Calculated properties

[r²SCAN] ordered Sn0.5Ge0.5C [Cm]: conduction-band effective mass = 0.18 m0
[PBEsol] TaW [Cmmm], -1.5% uniaxial strain parallel to [010]: atomic volume = 16.5 Å^3/atom